First-principles data

rev-vdW-DF2 gives titanium atom replacing selenium in a free-standing 2H-WSe₂ monolayer (remark: not checked against measurements) a formation energy when neutral (from hcp Ti and solid Se) of 2.76 eV.
HSE06 hybrid DFT predicts that titanium atom replacing sulfur in a free-standing 2H-MoS₂ monolayer (remark: a lower bound, as the guest's own compounds aren't counted; not checked against measurements) has an E^f[D^0] at the Mo-rich limit, with hcp Ti as the Ti reservoir of 0.96 eV and an E^f[D^0] at the S-rich limit, with hcp Ti as the Ti reservoir of 2.42 eV.